| compound | theory | cell length a [Å] | observed |
|---|---|---|---|
| cubic Laves phase LaRu₂ | optB88-vdW | 7.710 | a = 7.702 Å (cubic Laves phase, MgCu2 type) |